DFT results

DFT-LDA run on Sr5Ti4O13 in the Ruddlesden-Popper structure with lanthanum on strontium sites and scandium on titanium sites (1 La and 1 Sc in 2 formula units), lowest-energy arrangement found, stress-free, in P1, axes from the undistorted RP structure with a ≤ b (remark: the same calculation in PBEsol on the r2SCAN+rVV10 structure missed its lab check) finished: optical permittivity along a = 5.66, optical permittivity along b = 5.66, optical permittivity along c = 5.49
PBEsol on r²SCAN+rVV10 geometries run on perovskite SrTiO3 with 6 Ca for Sr and 6 Zr for Ti in 8 formula units, one quasi-random cell, stress-free, space group P1, pseudocubic axes a ≤ b ≤ c (remark: this method missed its lab check) finished: optical permittivity along a = 4.92, optical permittivity along b = 4.97, optical permittivity along c = 4.86